Simulation summary

Crystal; Symmetry; Method; Remark; Total energy with respect to the C2221 structure [meV/atom]
anatase-type SnO2; I41/amd; DFT-r2SCAN; -; -404.2
rutile germania; #136; DFT-PBE; doubtful; -60.97
β-quartz silica; -; PBE+D3; -; -0.21
ice VIII (water); #141; PBE+D4; doubtful: it includes the strain energy of another functional's geometry; 4.34
Y3TaO7; Cmcm; SevenNet-0 (machine-learned potential); -; 4.64